Q: What does DFT-r2SCAN give for Hf substituting for Sc in Sc2CrSbO8 (space group Cmmm) (1 in 8)?
A: The net spin magnetisation per cell is 5 μB and the largest local spin magnetic moment μ$_{spin}$ is 1.438 μB.

Q: What does r²SCAN+rVV10 give for the neutral point defect V$_{Ca}$ in Ca$_{3}$Y$_{3}$AgS$_{8}$ (space group R$\bar{3}$m, no. 166) (30-atom cell)?
A: The net spin magnetisation per cell is 2 μB and the largest local spin magnetic moment μ$_{spin}$ is 0.247 μB.

Q: What does DFT-PBEsol give for the point defect Rh$_{Ge}$ (site 1 of 3) in CaGe$_{2}$O$_{5}$ (space group P$\bar{1}$, no. 2) (1 in 8)?
A: The net spin magnetisation per cell is 1 μB and the largest local spin magnetic moment μ$_{spin}$ is 0.454 μB.

Task: estimate the WC result for a neutral Ge vacancy in Rb2ZnGe (space group Cmcm) (32-atom cell) (remark: doubtful).
Answer: net spin magnetisation per cell 0.000 μB

Q: What does r²SCAN+rVV10 give for the point defect Mn$_{Ag}$ in Ag$_{2}$HgSnSe$_{2}$Te$_{2}$ (space group C2, no. 5) (1 in 8) (remark: doubtful: the moment doesn't fit the electron count, so bands are partly filled on this k-mesh)?
A: The net spin magnetisation per cell is 4.631 μB and the largest local spin magnetic moment μ$_{spin}$ is 4.386 μB.

Q: What does DFT-PBEsol give for the neutral point defect V$_{H}$ in K$_{2}$CdAsH (space group P2$_{1}$/m, no. 11) (30-atom cell) (remark: doubtful: it relaxed to a cell whose proportions differ from the given one's by over 8%)?
A: The net spin magnetisation per cell is 1 μB and the largest local spin magnetic moment μ$_{spin}$ is 0.074 μB.

Q: What does MS0 give for the point defect Ge$_{Nb}$ in orthorhombic potassium niobate (1 in 8) (remark: doubtful)?
A: The net spin magnetisation per cell is 1 μB.

Q: What does DFT-PBEsol give for a neutral H vacancy in Rb3PoH (space group R-3m) (35-atom cell)?
A: The net spin magnetisation per cell is 1 μB and the largest local spin magnetic moment μ$_{spin}$ is 0.019 μB.

Q: What does DFT-HSE06 give for the neutral point defect Fe$_{Pt}$ (site 3 of 5) in TaFePt$_{14}$ (space group P4/mmm, no. 123) (32-atom cell)?
A: The net spin magnetisation per cell is 19.08 μB and the largest local spin magnetic moment μ$_{spin}$ is 3.841 μB.

Task: estimate the rVV10 result for Si substituting for Sb (site 4 of 5) in InSb5Te9 (space group P3m1) (6.67% Si) (remark: doubtful).
Answer: net spin magnetisation per cell 0.500 μB and largest local spin magnetic moment μ$_{spin}$ 0.052 μB

Q: What does DFT-PBEsol give for Li substituting for Co in TiCo (space group Pm-3m) (1 in 16) (remark: doubtful)?
A: The net spin magnetisation per cell is 9.744 μB.

Task: estimate the DFT (LDA) result for the point defect Cd$_{Al}$ in johachidolite CaAlB$_{3}$O$_{7}$ (1 in 4).
Answer: net spin magnetisation per cell 1 μB and largest local spin magnetic moment μ$_{spin}$ 0.151 μB

Q: What does AM05 give for the point defect Si$_{Sn}$ in VPd$_{9}$Sn$_{2}$ (space group P4/mmm, no. 123) (1 in 4) (remark: doubtful)?
A: The net spin magnetisation per cell is 1.722 μB.

Q: What does DFT-PBEsol give for the point defect Se$_{N}$ (site 1 of 3) in BaHfWN$_{4}$ (space group P2$_{1}$/m, no. 11) (1 in 16)?
A: The net spin magnetisation per cell is 1 μB and the largest local spin magnetic moment μ$_{spin}$ is 0.342 μB.

Task: estimate the TASK result for the point defect Cu$_{Mg}$ (site 3 of 3) in Mg$_{3}$Cd$_{2}$Zn$_{2}$O$_{7}$ (space group Cm, no. 8) (1 in 9).
Answer: net spin magnetisation per cell 1.002 μB and largest local spin magnetic moment μ$_{spin}$ 0.661 μB

Task: estimate the optB88-vdW result for the point defect Pb$_{Tl}$ in PdTl$_{2}$F$_{6}$ (space group P$\bar{3}$m1, no. 164) (1 in 6).
Answer: net spin magnetisation per cell 0.999 μB and largest local spin magnetic moment μ$_{spin}$ 0.196 μB